Crystal & Symmetry & System & Theory & Remark & Result \\
\hline
tetragonal Ir$_{2}$HfSc & No. 123 & - & HISS & - & calculated E$_{gap}$ 0.00 eV \\
Sc2BiS & R-3m & (11-20) surface, 7.6 Å film & HISS & - & calculated E$_{gap}$ 0.00 eV \\
trigonal WTiP$_{2}$ & No. 164 & - & SevenNet-l3i5 (machine-learned potential) & - & G$_{VRH}$ 80.14 GPa; VRH-averaged elastic modulus E 207.1 GPa; elastic stiffness coefficient c$_{11}$ 205.3 GPa; elastic stiffness coefficient c$_{12}$ 102.9 GPa; elastic stiffness coefficient c$_{13}$ 159.7 GPa; elastic stiffness coefficient c$_{33}$ 349.0 GPa \\
orthorhombic MnRbO$_{4}$ & No. 62 & - & DFT (LDA) & - & calculated largest gap near E$_{F}$ 2.167 eV; calculated energy gap between occupied and unoccupied states 2.167 eV \\
rhombohedral KClF$_{6}$ & No. 148 & - & DFT-HSE06 & - & calculated E$_{gap}$ 4.63 eV \\
Sc6Ag5Sn & - & (001) film, about 7 Å thick ({110} on the underlying cubic axes), with Mg for the outermost Ag & HSEsol & - & density of states within about 0.2 eV of the Fermi energy 0.923 states/eV per atom \\
monoclinic NbInO$_{4}$ & - & Mo$_{Nb}$, sublattice concentration 1/4 & DFT-r2SCAN & doubtful: differences from other cells or methods may come from unequal k-meshes, smearings or other settings & maximum spin magnetic moment on a single atom 0.561 μ_B \\
orthorhombic SnGe$_{2}$Si$_{3}$N$_{8}$ & No. 44 & P$_{N}$ (next to 2 Ge and 2 Si), sublattice concentration 1/16 & RS-DDH & - & calculated largest gap near E$_{F}$ 1.942 eV; calculated energy gap between occupied and unoccupied states 1.942 eV \\
orthorhombic TiNb$_{2}$HfO$_{8}$ & No. 35 & Bi$_{Ti}$, sublattice concentration 1/4 & DFT-r2SCAN & - & density of states within about 0.4 eV of the Fermi energy 0.300 states/eV per atom; DOS spin polarization near E$_{F}$ 72.82 %; total spin moment m$_{s}$ of the cell 7 μ_B; maximum spin magnetic moment on a single atom 0.747 μ_B \\
InTi & - & (001) slab, thickness ≈ 10 Å, indexed as {10-10} in the underlying hexagonal cell, Cd substituted for the outermost In & SOGGA & - & WF 4.23 eV \\
AgInBi & F-43m & (110) surface, 7.2 Å film & HSE03 & - & calculated E$_{gap}$ 0.00 eV \\
tetragonal RhWNb$_{6}$(100) surface & No. 139 & 4.6 Å slab & DFT-PBEsol & - & surface energy σ 2.56 J m-2 \\
trigonal TaTi$_{2}$B$_{6}$ & No. 162 & Ta$_{Ti}^{×}$, 54-atom cell, chemical potentials of the pure elements & PET-OMat-S (machine-learned potential) & - & formation energy 1.12 eV \\
full-Heusler Co$_{2}$FeGe & - & - & r2SCAN+rVV10 & - & density of states within about 0.4 eV of the Fermi energy 0.251 states/eV per atom; DOS spin polarization near E$_{F}$ 18.47 %; maximum spin magnetic moment on a single atom 3.138 μ_B \\
cubic Hf$_{4}$BN$_{3}$ & No. 221 & V$_{B}^{×}$, supercell of 32 atoms & DFT-r2SCAN & - & density of states within about 0.4 eV of the Fermi energy 0.273 states/eV per atom \\
Ga3Al4P7 & R3 & neutral Ga vacancy, 28-atom cell & DFT-HSE06 & - & average displacement of first-nearest-neighbor atoms away from the defect site -0.006 angstrom; maximum host-atom displacement 0.070 angstrom \\